Calculations on monoclinic AlB2N3 (space group Cm, no. 8) (pressure: 7.5 GPa) with r²SCAN+rVV10 yield a maximum first-shell B–neighbour separation r_max of 1.474 Å and a relative volume variation of -3.754 %.